First-principles data

Crystal  Space group  Theory  Remark  Phonon-limited resistivity at 300 K [μΩ cm]
AlRu₂YSi  I4mm, tetragonal  GGA-PBEsol  doubtful  39.5